First-principles data

formation of GeH₂ISiH₂I from SiH₂I₂ and GeH₂ via gas-phase insertion by ωB97X-D3(BJ) => q_Hirshfeld(Si) in the product 0.19 e, q_Hirshfeld(Ge) in the product 0.19 e